Simulation summary

Q: What does r²SCAN+rVV10 give for the etch step (*Ge)2(*GeH)Ge(NH2) + HF(g) → (*Ge)2GeF(NH2) + *GeH2 (HF breaking the Ge-Ge dimer bond) on (2×1)-reconstructed Ge(100) surface with each dimer atom capped by a single H (1.28 nm² cell)?
A: The Ge-F distance at the transition state (a bond that the reaction forms) is 2.46 Å, the Ge-H distance at the transition state (a bond that the reaction forms) is 2.09 Å, the F-H distance at the transition state (a bond that the reaction breaks) is 0.99 Å and the Ge-Ge distance at the transition state (a bond that the reaction breaks) is 3.53 Å.